First-principles data

LaAuZnAs2 [P3m1] by vdW-DF3-opt1 (remark: doubtful: it includes the strain energy of another functional's geometry) => energy of formation -0.67 eV per atom
Sn<sub>2</sub>Ge<sub>6</sub>Se<sub>3</sub>STe<sub>4</sub> [No. 6] by PET-OMat-S (machine-learned potential) => energy of formation -0.20 eV per atom
Ti<sub>4</sub>Sc<sub>4</sub>Si<sub>3</sub>Ge [No. 107] by WC (remark: doubtful: it includes the strain energy of another functional's geometry) => energy of formation -0.75 eV per atom
SrIr2In2 [I4/mmm] by HSE06 (remark: doubtful: it includes the strain energy of another functional's geometry) => energy of formation -0.37 eV per atom
Cu<sub>3</sub>Ti<sub>3</sub>Ta [No. 183] by PET-OMAD-S (machine-learned potential) => energy of formation -0.07 eV per atom
RhIrTi [No. 13] by HSE06 (remark: doubtful: it includes the strain energy of another functional's geometry) => energy of formation -0.87 eV per atom
Bi<sub>2</sub>Mg<sub>6</sub>N [No. 225] by MACE-MPA-0 (machine-learned potential) => energy of formation -0.31 eV per atom
NaAlPo2 [I4/mcm] by HSE06 (remark: doubtful: it includes the strain energy of another functional's geometry) => energy of formation -0.61 eV per atom
Pd<sub>4</sub>ScBa<sub>2</sub>Sb<sub>3</sub> [No. 115] by r²SCAN => energy of formation -0.91 eV per atom
Mo<sub>2</sub>TiSi<sub>3</sub>Ge<sub>3</sub> [No. 5] by HSE06 => energy of formation -0.36 eV per atom
Pd<sub>2</sub>Ca<sub>2</sub>Ge [No. 15] by r²SCAN => energy of formation -0.80 eV per atom
calcium zinc oxysulfide (CaZnOS) [No. 186] by HSE06 => energy of formation -1.98 eV per atom
TaHfTiSe<sub>6</sub> [No. 8] by LDA (remark: doubtful: it includes the strain energy of another functional's geometry) => energy of formation -1.07 eV per atom
Ga4Al2In2TeSe3S4 [Cm] by PET-OMat-S+D3(BJ) (machine-learned potential) => energy of formation -0.60 eV per atom
PdCoTi<sub>4</sub> [No. 123] by MACE-MPA-0 (machine-learned potential) (remark: doubtful: it relaxed to a cell whose proportions differ from the given one's by over 8%) => energy of formation -0.37 eV per atom
Ag<sub>2</sub>NaPS<sub>4</sub> [No. 121] by r²SCAN => energy of formation -0.54 eV per atom
Sn<sub>3</sub>AgNi<sub>3</sub> [No. 8] by r²SCAN => energy of formation -0.04 eV per atom
GaZn<sub>2</sub>Au [No. 123] by r²SCAN => energy of formation -0.10 eV per atom
Ni<sub>6</sub>Ru<sub>8</sub>IrCu [No. 12] by r²SCAN+rVV10 => energy of formation 0.19 eV per atom
Pd2NiAu3Sn6 [C2/m] by r²SCAN => energy of formation -0.28 eV per atom
In<sub>5</sub>CuAg<sub>8</sub> [No. 156] by HSE06 => energy of formation 0.05 eV per atom
Ir<sub>5</sub>NbTa<sub>3</sub> [No. 44] by r²SCAN+SOC (remark: doubtful: it includes the strain energy of another functional's geometry) => energy of formation -0.62 eV per atom
Sn<sub>4</sub>Ti<sub>7</sub> [No. 166] by PBEsol => energy of formation -0.39 eV per atom
RhMnBaAsP [No. 20] by PBEsol => energy of formation -0.83 eV per atom
PdSr<sub>2</sub>Ba [No. 63] by WC (remark: doubtful: it includes the strain energy of another functional's geometry) => energy of formation -0.33 eV per atom
Al<sub>3</sub>Y<sub>2</sub>S<sub>6</sub> [No. 5] by LAK (remark: doubtful: it includes the strain energy of another functional's geometry) => energy of formation -1.34 eV per atom
Au<sub>3</sub>GaY<sub>4</sub> [No. 8] by r²SCAN => energy of formation -0.90 eV per atom
ScRhCuSi2 [I-4m2] by PBEsol => energy of formation -0.78 eV per atom
K<sub>2</sub>H<sub>4</sub>CdCr<sub>2</sub>O<sub>10</sub> [No. 2] by HSE06 => energy of formation -1.48 eV per atom
InLu<sub>3</sub>S<sub>6</sub> [No. 148] by r²SCAN => energy of formation -1.89 eV per atom
La4Ni8AgAuSb6 [I-42m] by MACE-MPA-0 (machine-learned potential) => energy of formation -0.64 eV per atom
V<sub>4</sub>Mn<sub>5</sub>Ti<sub>3</sub>Zr<sub>4</sub> [No. 107] by PBEsol => energy of formation 0.01 eV per atom